Task: estimate the DFT (r2SCAN) result for tetragonal Sn$_3$La$_2$ [P4/mbm, no. 127].
Answer: interband ε2 (3 eV) 14 and interband ε2 (5 eV) 7.1

Task: estimate the DFT (r2SCAN) result for cubic Be$_5$Fe [F$\bar{4}$3m, no. 216].
Answer: interband ε2 (3 eV) 14 and interband ε2 (5 eV) 9.9

Q: What does DFT (r2SCAN) give for rhombohedral Pt$_6$Sr$_2$BSb [R$\bar{3}$m, no. 166]?
A: The interband ε2 (0.5 eV) is 48, the interband ε2 (0.75 eV) is 46, the interband ε2 (1 eV) is 43, the interband ε2 (1.25 eV) is 37, the interband ε2 (1.5 eV) is 30 and the interband ε2 (2 eV) is 17.

Task: estimate the DFT (r2SCAN) result for tetragonal ZnZr$_4$As [P4/mcc, no. 124].
Answer: interband ε2 (0.5 eV) 73, interband ε2 (0.75 eV) 54, interband ε2 (1 eV) 37, interband ε2 (1.25 eV) 27, interband ε2 (1.5 eV) 22 and interband ε2 (2 eV) 21

Task: estimate the DFT (r2SCAN) result for YSc2Zr3N6 [C2/m].
Answer: interband ε2 (0.5 eV) 9.8, interband ε2 (0.75 eV) 4.3, interband ε2 (1 eV) 3.0, interband ε2 (1.25 eV) 1.9, interband ε2 (1.5 eV) 1.2 and interband ε2 (2 eV) 0.53

Q: What does DFT (r2SCAN) give for cubic SnRuNiSc [F$\bar{4}$3m, no. 216]?
A: The interband ε2 (3 eV) is 9.8 and the interband ε2 (5 eV) is 9.9.

Task: estimate the DFT (r2SCAN) result for B2 TlLa.
Answer: interband ε2 (0.5 eV) 31, interband ε2 (0.75 eV) 47, interband ε2 (1 eV) 45, interband ε2 (1.25 eV) 41, interband ε2 (1.5 eV) 29 and interband ε2 (2 eV) 21

Task: estimate the DFT (r2SCAN) result for monoclinic AuAs$_2$Te [P2/m, no. 10].
Answer: interband ε2 (3 eV) 9.0 and interband ε2 (5 eV) 3.9

Q: What does DFT (r2SCAN) give for tetragonal Zn$_2$Cu$_4$NiMg [P4/mmm, no. 123]?
A: The interband ε2 (3 eV) is 9.8 and the interband ε2 (5 eV) is 5.6.

Task: estimate the DFT (r2SCAN) result for monoclinic ZnMg$_{11}$Ca [C2/m, no. 12].
Answer: interband ε2 (3 eV) 4.0 and interband ε2 (5 eV) 1.1

Q: What does DFT (r2SCAN) give for tetragonal Ga$_4$Ti$_2$Hf [I4/mmm, no. 139]?
A: The interband ε2 (3 eV) is 14 and the interband ε2 (5 eV) is 13.

Q: What does DFT (r2SCAN) give for monoclinic GaCu$_5$ [C2/m, no. 12]?
A: The interband ε2 (0.5 eV) is 53, the interband ε2 (0.75 eV) is 23, the interband ε2 (1 eV) is 9.0, the interband ε2 (1.25 eV) is 4.7, the interband ε2 (1.5 eV) is 3.2 and the interband ε2 (2 eV) is 3.1.

Q: What does DFT (r2SCAN) give for orthorhombic Mg$_4$La$_3$Si$_4$ [Immm, no. 71]?
A: The interband ε2 (0.5 eV) is 23, the interband ε2 (0.75 eV) is 23, the interband ε2 (1 eV) is 20, the interband ε2 (1.25 eV) is 17, the interband ε2 (1.5 eV) is 19 and the interband ε2 (2 eV) is 14.

Q: What does DFT (r2SCAN) give for monoclinic Al$_4$Ga$_2$Zn$_5$ [C2/m, no. 12]?
A: The interband ε2 (0.5 eV) is 173, the interband ε2 (0.75 eV) is 137, the interband ε2 (1 eV) is 89, the interband ε2 (1.25 eV) is 72, the interband ε2 (1.5 eV) is 57 and the interband ε2 (2 eV) is 31.

Task: estimate the DFT (r2SCAN) result for orthorhombic Ag$_3$PdBa$_2$ [Fmmm, no. 69].
Answer: interband ε2 (0.5 eV) 11, interband ε2 (0.75 eV) 12, interband ε2 (1 eV) 15, interband ε2 (1.25 eV) 19, interband ε2 (1.5 eV) 17 and interband ε2 (2 eV) 12

Q: What does DFT (r2SCAN) give for orthorhombic PtErGe$_2$ [Immm, no. 71]?
A: The interband ε2 (3 eV) is 15 and the interband ε2 (5 eV) is 10.

Task: estimate the DFT (r2SCAN) result for La2PtSn3 [Cm].
Answer: interband ε2 (3 eV) 15 and interband ε2 (5 eV) 9.1

Task: estimate the DFT (r2SCAN) result for CaCoP [P213].
Answer: interband ε2 (0.5 eV) 35, interband ε2 (0.75 eV) 52, interband ε2 (1 eV) 40, interband ε2 (1.25 eV) 27, interband ε2 (1.5 eV) 24 and interband ε2 (2 eV) 14

Task: estimate the DFT (r2SCAN) result for In2Sn [Fm-3m].
Answer: interband ε2 (0.5 eV) 137, interband ε2 (0.75 eV) 117, interband ε2 (1 eV) 75, interband ε2 (1.25 eV) 51, interband ε2 (1.5 eV) 33 and interband ε2 (2 eV) 18

Task: estimate the DFT (r2SCAN) result for hexagonal Pt$_5$Sc$_4$ [P6$_3$/mcm, no. 193].
Answer: interband ε2 (3 eV) 14 and interband ε2 (5 eV) 12

Q: What does r²SCAN+rVV10 give for hexagonal Bi$_3$Au$_3$Sr [P6$_3$/m, no. 176]?
A: The interband ε2 (0.5 eV) is 71, the interband ε2 (0.75 eV) is 55, the interband ε2 (1 eV) is 41, the interband ε2 (1.25 eV) is 29, the interband ε2 (1.5 eV) is 25 and the interband ε2 (2 eV) is 28.

Q: What does DFT (r2SCAN) give for tetragonal Sn$_3$Pt$_4$La$_2$Ge [P$\bar{4}$m2, no. 115]?
A: The interband ε2 (3 eV) is 8.9 and the interband ε2 (5 eV) is 7.6.

Q: What does DFT (r2SCAN) give for orthorhombic Al$_5$Zr$_2$Si [Pbam, no. 55]?
A: The interband ε2 (0.5 eV) is 122, the interband ε2 (0.75 eV) is 73, the interband ε2 (1 eV) is 40, the interband ε2 (1.25 eV) is 25, the interband ε2 (1.5 eV) is 18 and the interband ε2 (2 eV) is 13.

Q: What does DFT (r2SCAN) give for Ti2Pd5Cu [I4/mmm]?
A: The interband ε2 (3 eV) is 21 and the interband ε2 (5 eV) is 6.0.